Calculated properties

Compound & Case & Functional & Minimum optical phonon frequency ω_min at the Γ point (imaginary modes negative) [1/cm] \\
\hline
C15 CaAl2 & at 2 GPa & PBEsol & 189.2 \\